Computed values

- TaPt5 [Cmmm], (010)-oriented surface, 5.9 Å thick: EAM (force field) surface energy 1.85 J/m²
- β-RbCO2, (010)-oriented surface, 11.3 Å thick: sX-LDA (remark: doubtful: it includes the strain energy of another functional's geometry) surface energy 1.80 J/m²
- Pb2CdSTe2 [P-3m1], (11-20)-oriented surface, 13.0 Å thick: vdW-DF-cx (remark: doubtful: it includes the strain energy of another functional's geometry) surface energy 0.55 J/m²
- CuAlSeTe [Cc], (010) surface, 4.1 Å film: DFT-PBEsol surface energy 0.36 J/m²